First-principles data

| Compound | Symmetry | Case | Functional | Remark | Result |
|---|---|---|---|---|---|
| orthorhombic Ca$_{2}$PdCuAl$_{4}$ | Amm2 | - | HISS | - | near-Fermi-level density of states (DOS, window half-width ≈ 0.2 eV) 0.312 states/eV per atom |
| monoclinic YScGa$_{6}$Al$_{4}$N$_{12}$ | C2 | - | PBEsol | doubtful: it relaxed to a cell whose proportions differ from the given one's by over 8% | atomic volume 11.8 Å^3/atom |
| cubic VAl$_{12}$ | Im$\bar{3}$ | gallium on the aluminum site, 1 of 24 replaced | r2SCAN-L | - | near-Fermi-level density of states (DOS, window half-width ≈ 0.4 eV) 0.517 states/eV per atom |
| K2UF6 | P-62m | (10-10) surface, 5.7 Å film | HISS | - | ionisation energy 6.00 eV |
| cubic Mn$_{2}$CoAl | F$\bar{4}$3m | gold on the cobalt site, 12.5% Au-doped | r2SCAN+rVV10 | - | net spin magnetization integrated over the cell 66 μ_B; maximum local spin moment 3.786 μ_B |
| (110)-oriented orthorhombic W$_{3}$Mo$_{2}$Ni surface | Amm2 | 7.8 Å thick film | HISS | - | theoretical band gap E$_{g}$ 0.00 eV |
| Zr2Pt3Si4 | Cmce | (110) surface, 7.6 Å film | PBEsol | - | E$_{surf}$ 1.65 J m-2 |
| cubic Fe$_{3}$Sn$_{7}$ | Im$\bar{3}$m | neutral hydrogen at an interstitial site, 40-atom cell, Fe-rich growth conditions | PET-OMat-S+D3(BJ) (machine-learned potential) | - | formation energy E$_{f}$ 0.42 eV |
| tetragonal InGaSb$_{2}$ | I$\bar{4}$2d | silicon on the indium site, 1 of 8 replaced | r²SCAN | doubtful | substitution energy E$_{sub}$ 1.54 eV |
| (10$\bar{1}$1)-oriented trigonal cobalt(II) antimonate surface | P$\bar{3}$1m | 9.4 Å thick film | PBEsol+DMFT | not the ground state | largest lasting magnetic moment of any d shell in the paramagnetic regime 2.899 μ_B; max. instantaneous d moment 2.920 μ_B |
| Mg2CuAl | P63/mmc | (0001) surface, 12.6 Å film | HSEsol | - | theoretical band gap E$_{g}$ 0.00 eV |
| tetragonal Ru$_{3}$ZnSi$_{2}$ | P4/mmm | - | HSE06 | - | near-Fermi-level density of states (DOS, window half-width ≈ 0.2 eV) 0.333 states/eV per atom |
| (001)-oriented orthorhombic BaMgO$_{2}$ surface | Pnma | 12.0 Å thick film | PBEsol | - | E$_{surf}$ 0.85 J m-2 |
| Y3NbO7 | C2221 | - | PBEsol | - | isotropic aggregate V$_{S}$ 3.852 km/s; elastic-constant Debye temperature T$_{D}$ 541.6 K |
| Sc6S5 | C2/m | - | HISS | - | theoretical band gap E$_{g}$ 0.00 eV |
| BaSrPdAg | C2 | - | r²SCAN | - | cell parameter a 4.445 Å; lattice constant b 11.85 Å; cell length c 4.754 Å; density 5.826 g/cm^3; mean nearest-neighbour distance 3.088 Å; average distance between Sr and its 7 nearest neighbours 3.346 Å |